DFT-PBEsol run on CrN (P-62m) finished: electronic density of states near the Fermi level (within about 0.2 eV) = 0.793 states/eV per atom, spin polarization near EF = 21.88 %, largest single-site spin moment (m_max) = 1.023 Bohr magnetons [experiment: CrN (orthorhombic, Pnma): ordered moment 2.4 μB (for Cr)]
DFT-r2SCAN run on A15 niobium-germanium, under uniaxial strain of -1.5% in the [110] direction finished: electronic density of states near the Fermi level (within about 0.2 eV) = 1.201 states/eV per atom, axial stress under uniaxial loading (tensile positive) = -1.456 GPa